{"formula": "tetragonal Rb2KAsO4", "sg": "I-42m", "xc": "r2SCAN", "quadrupole coupling size (K) [MHz]": 7.11, "highest NQR line (K) [MHz]": 3.55, "field gradient Vzz (As) [×10²¹ V/m²]": -0.21, "field gradient's asymmetry (As)": 0.00, "quadrupole coupling size (As) [MHz]": 1.58, "highest NQR line (As) [MHz]": 0.792}
{"formula": "tetragonal BaPtZnIn2", "sg": "P4/nmm", "xc": "r2SCAN", "quadrupole coupling size (Zn) [MHz]": 5.25, "highest NQR line (Zn) [MHz]": 1.57}
{"formula": "orthorhombic Rb2NaScSb2", "sg": "Ibam", "xc": "r2SCAN+rVV10", "quadrupole coupling size (Na) [MHz]": 1.97, "highest NQR line (Na) [MHz]": 1.10, "field gradient Vzz (Sc) [×10²¹ V/m²]": -1.99, "field gradient's asymmetry (Sc)": 0.29, "quadrupole coupling size (Sc) [MHz]": 10.6, "highest NQR line (Sc) [MHz]": 2.25}
{"formula": "trigonal LaMgRh2Ga2", "sg": "P-3m1", "xc": "r2SCAN", "quadrupole coupling size (Ga) [MHz]": 14.3, "highest NQR line (Ga) [MHz]": 7.13}
{"formula": "Sr2Pd6CuSi", "sg": "C2/m", "xc": "r2SCAN", "quadrupole coupling size (Cu) [MHz]": 21.8, "highest NQR line (Cu) [MHz]": 11.1, "field gradient Vzz (Si) [×10²¹ V/m²]": -4.52, "field gradient's asymmetry (Si)": 0.07}
{"formula": "tetragonal LaRhGa2Al4", "sg": "P4/mmm", "xc": "r2SCAN", "quadrupole coupling size (Al) [MHz]": 8.28, "highest NQR line (Al) [MHz]": 2.45}
{"formula": "monoclinic TlAgLaCl5", "sg": "C2/c", "xc": "r2SCAN+rVV10", "quadrupole coupling size (La) [MHz]": 32.6, "highest NQR line (La) [MHz]": 6.60}
{"formula": "hexagonal NbPdSn", "sg": "P6_3/mmc", "xc": "r2SCAN", "quadrupole coupling size (Pd) [MHz]": 54.8, "highest NQR line (Pd) [MHz]": 16.4, "field gradient Vzz (Sn) [×10²¹ V/m²]": 11.5, "field gradient's asymmetry (Sn)": 0.00}